Calculated properties

Within r2SCAN+rVV10, the reaction Ti-O + HF → Ti-F + H-O of one molecule with one Ti-O bond in amorphous TiO2 (at one 1.88 Å bond picked for a low transition state, with the attacked Ti bonded to 6 O, and the leaving O to 3 Ti at angles of 94° and 131° to the bond, at the transition state) (remark: a learned potential made the glass; the attacked bond doesn't fully break; a higher saddle may lie on the way) is found to have a QTAIM charge of the attacked Ti center of 2.31 e, a leaving O Bader charge of -1.25 e, a q_Bader(F of the molecule) of -0.74 e and a q_Bader(transferred H) of 0.69 e.